DFT results

Ti3Ni2Cu3 (#189); r2SCAN; absorption of a small sphere in water (400 to 700 nm) 12 μm²/μm³; absorption of a small sphere in water (700 to 1350 nm) 4.4 μm²/μm³
Hf4ZrC4 (#87); r2SCAN; absorption of a small sphere in water (400 to 700 nm) 16 μm²/μm³; absorption of a small sphere in water (700 to 1350 nm) 6.1 μm²/μm³
Y7Pt2S2 (Imm2); r2SCAN; absorption of a small sphere in water (400 to 700 nm) 23 μm²/μm³; absorption of a small sphere in water (700 to 1350 nm) 7.1 μm²/μm³
Au2Zn2In (#127); r2SCAN; absorption of a small sphere in water (400 to 700 nm) 7.9 μm²/μm³; absorption of a small sphere in water (700 to 1350 nm) 2.0 μm²/μm³
HfCoAl (#189); r2SCAN; absorption of a small sphere in water (400 to 700 nm) 11 μm²/μm³; absorption of a small sphere in water (700 to 1350 nm) 3.2 μm²/μm³
Mg8Pd2Zn (C2/m); r2SCAN; absorption of a small sphere in water (400 to 700 nm) 14 μm²/μm³; absorption of a small sphere in water (700 to 1350 nm) 2.8 μm²/μm³
PrZn11 (#141); r2SCAN; absorption of a small sphere in water (400 to 700 nm) 7.6 μm²/μm³; absorption of a small sphere in water (700 to 1350 nm) 3.2 μm²/μm³
BaLa5Ag6 (#65); r2SCAN; absorption of a small sphere in water (400 to 700 nm) 28 μm²/μm³; absorption of a small sphere in water (700 to 1350 nm) 9.1 μm²/μm³
Zr2Bi (#139); r2SCAN; absorption of a small sphere in water (400 to 700 nm) 17 μm²/μm³; absorption of a small sphere in water (700 to 1350 nm) 5.6 μm²/μm³
HfSnSe4 (#12); r²SCAN+rVV10; absorption of a small sphere in water (400 to 700 nm) 9.1 μm²/μm³; absorption of a small sphere in water (700 to 1350 nm) 2.2 μm²/μm³
A15 iron (#223); r2SCAN; absorption of a small sphere in water (400 to 700 nm) 14 μm²/μm³; absorption of a small sphere in water (700 to 1350 nm) 5.7 μm²/μm³
Y5RhPd4 (#123); r2SCAN; absorption of a small sphere in water (400 to 700 nm) 31 μm²/μm³; absorption of a small sphere in water (700 to 1350 nm) 7.4 μm²/μm³
Sr2Ag4Ga3Sn (#115); r2SCAN; absorption of a small sphere in water (400 to 700 nm) 30 μm²/μm³; absorption of a small sphere in water (700 to 1350 nm) 4.0 μm²/μm³
Pa3B2C4 (#71); r2SCAN; absorption of a small sphere in water (400 to 700 nm) 12 μm²/μm³; absorption of a small sphere in water (700 to 1350 nm) 5.9 μm²/μm³
BaCaCuGeSi2 (#69); r2SCAN; absorption of a small sphere in water (400 to 700 nm) 11 μm²/μm³; absorption of a small sphere in water (700 to 1350 nm) 4.7 μm²/μm³
Ir2AgB2 (#139); r2SCAN; absorption of a small sphere in water (400 to 700 nm) 12 μm²/μm³; absorption of a small sphere in water (700 to 1350 nm) 4.4 μm²/μm³
V2CrFe (#123); r2SCAN; absorption of a small sphere in water (400 to 700 nm) 8.3 μm²/μm³; absorption of a small sphere in water (700 to 1350 nm) 4.2 μm²/μm³
Bi2MgO5 (Cmcm); r2SCAN; absorption of a small sphere in water (400 to 700 nm) 6.7 μm²/μm³; absorption of a small sphere in water (700 to 1350 nm) 20 μm²/μm³
Dy4PdGa12 (#229); r2SCAN; absorption of a small sphere in water (400 to 700 nm) 11 μm²/μm³; absorption of a small sphere in water (700 to 1350 nm) 3.6 μm²/μm³
Hf2PtZn (P4/mmm); r2SCAN; absorption of a small sphere in water (400 to 700 nm) 18 μm²/μm³; absorption of a small sphere in water (700 to 1350 nm) 5.4 μm²/μm³
Sr3Au4Sn4 (#71); r2SCAN; absorption of a small sphere in water (400 to 700 nm) 25 μm²/μm³; absorption of a small sphere in water (700 to 1350 nm) 6.6 μm²/μm³
Ba3YMg4 (#123); r2SCAN; absorption of a small sphere in water (400 to 700 nm) 27 μm²/μm³; absorption of a small sphere in water (700 to 1350 nm) 9.6 μm²/μm³
gamma-Ni31Si12; r2SCAN; absorption of a small sphere in water (400 to 700 nm) 21 μm²/μm³; absorption of a small sphere in water (700 to 1350 nm) 5.2 μm²/μm³
Ho3Ni6Al2 (#229); r2SCAN; absorption of a small sphere in water (400 to 700 nm) 18 μm²/μm³; absorption of a small sphere in water (700 to 1350 nm) 4.7 μm²/μm³
HgCd2In2Br6 (#10); r²SCAN+rVV10; absorption of a small sphere in water (400 to 700 nm) 7.5 μm²/μm³; absorption of a small sphere in water (700 to 1350 nm) 12 μm²/μm³
ScIrBi (#216); r2SCAN; absorption of a small sphere in water (400 to 700 nm) 8.6 μm²/μm³; absorption of a small sphere in water (700 to 1350 nm) 12 μm²/μm³
Fe6Ge2Si (#189); r2SCAN; absorption of a small sphere in water (400 to 700 nm) 16 μm²/μm³; absorption of a small sphere in water (700 to 1350 nm) 3.8 μm²/μm³
La2Pd4ZnSb3 (#115); r2SCAN; absorption of a small sphere in water (400 to 700 nm) 20 μm²/μm³; absorption of a small sphere in water (700 to 1350 nm) 8.4 μm²/μm³
EuAuAs (#194); r2SCAN; absorption of a small sphere in water (400 to 700 nm) 11 μm²/μm³; absorption of a small sphere in water (700 to 1350 nm) 4.6 μm²/μm³
La2Ag5Al3 (#115); r2SCAN; absorption of a small sphere in water (400 to 700 nm) 23 μm²/μm³; absorption of a small sphere in water (700 to 1350 nm) 4.9 μm²/μm³
Sc3IrIn2Al3 (#189); r2SCAN; absorption of a small sphere in water (400 to 700 nm) 15 μm²/μm³; absorption of a small sphere in water (700 to 1350 nm) 5.6 μm²/μm³
MoRh3Zn2 (#123); r2SCAN; absorption of a small sphere in water (400 to 700 nm) 12 μm²/μm³; absorption of a small sphere in water (700 to 1350 nm) 4.1 μm²/μm³